Computed values

Crystal	Symmetry	System	Functional	Remark	Result	expt.
CdB₂GeO₆	R3̄	-	GGA-PBEsol	doubtful	hole mass (harmonic mean over directions) 1.647 m_e	-
alpha-AlNaO₂	R3̄m	-	evGW@r²SCAN	-	computed band gap 8.86 eV	-
Al₂ZnAgY	I4mm	-	MACE-MPA-0 (machine-learned potential)	-	formation energy -0.36 eV per atom	-
RbGaF3	P-1	-	PBEsol+D3(BJ)	doubtful: it includes the strain energy of another functional's geometry	formation energy -2.56 eV per atom	-
Pd₂LaSr	P4/mmm	-	GAM	-	volume 27.5 Å³ per atom	-
GaAg₃P₂O₈	C2/m	-	GGA-PBEsol	-	lowest optical phonon at the zone centre (negative if imaginary) -91.81 cm⁻¹; mean electronic relative permittivity 4.209; long-wavelength refractive index (mean over directions) 2.052	-
AuYSi	P6̄m2	-	HSE	doubtful: it includes the strain energy of another functional's geometry	formation energy -0.89 eV per atom	-
Na2LiZr3Rh3Sn3	Imm2	-	MACE-MPA-0 (machine-learned potential)	-	formation energy -0.51 eV per atom	-
Cs2KMoBr6	Fm-3m	on the lattice of Cs2KMoCl6	OFR2	-	largest spin moment on one atom 2.372 μB	-
Cu₂AgPt	P4mm	-	GGA-PBEsol	-	elastic constant C13 167.0 GPa; elastic constant C33 180.9 GPa; elastic constant C44 93.11 GPa; Drude plasma energy (mean over directions) 6.822 eV; Drude plasma energy (in the basal plane) 6.983 eV; Drude plasma energy (along c) 6.489 eV	-
Sc₂SiO₂	I4/mmm	-	GGA-PBEsol	-	density of states within about 0.4 eV of the Fermi level 0.264 states/eV per atom; highest zone-centre vibration of the computed cell 714.8 cm⁻¹	-
CuCdY	I4mm	-	optB88-vdW	-	formation energy -0.19 eV per atom	-
Ba2AuCu	R3m	-	HSE	-	bulk modulus 18 GPa	-
Ru₄Sr₂Si₂AsP	Amm2	-3% uniaxial strain along [010]	MACE-MPA-0 (machine-learned potential)	-	energy relative to the unstrained cell 12.46 meV/atom; uniaxial stress, positive in tension -7.166 GPa	-
B-Ta₂O₅	C2/c	at 3 GPa	r²SCAN	-	lowest optical phonon at the zone centre (negative if imaginary) 86.29 cm⁻¹; mean electronic relative permittivity 5.172; long-wavelength refractive index (mean over directions) 2.274	Ta2O5 (phase not stated) at ambient pressure: electronic permittivity = 4.84 (from refractive index squared), refractive index = 2.28 (at 400 nm)
BaY2O2	I4/mmm	-	MACE-MPA-0 (machine-learned potential)	-	formation energy -2.41 eV per atom	-
TaInO₄	Cmmm	-1% uniaxial strain along [100]	DFT-LDA	-	computed smallest direct gap 2.567 eV	-
SnCaSe₂	C2/m	-	r²SCAN	-	density 4.903 g/cm³; mean distance to the nearest neighbour 2.989 Å; mean distance from Sn to its 6 nearest neighbours 2.993 Å	-
MgCaSr₂O₄	I4̄m2	-	PBEsol+D3(BJ)	-	highest zone-centre vibration of the computed cell 431.7 cm⁻¹	-
Ti3Pt4	I4/mmm	-0.8% uniaxial strain along [100]	PET-MAD-S 1.6 (machine-learned potential)	without LO-TO splitting	highest zone-center phonon frequency 249 cm⁻¹	-
RhRuTiGe	F4̄3m	on the lattice of MnRuRhGe	r²SCAN	-	density of states within about 0.2 eV of the Fermi level 1.205 states/eV per atom; mean Fermi velocity 1.841 10⁵ m/s	-
Zn₃BeS₂Se₂	Pm	-	PET-MAD-S 1.6 (machine-learned potential)	without LO-TO splitting	highest zone-center phonon frequency 499 cm⁻¹	-
V6CoPd	Pm-3	-	GGA-PBEsol	-	volume 12.8 Å³ per atom	-
AgKC₂	P4/mmm	-2.25% biaxial strain in the (110) plane, other dimensions held	PET-OMat-S (machine-learned potential)	-	lowest optical phonon at the zone centre (negative if imaginary) 64.45 cm⁻¹	-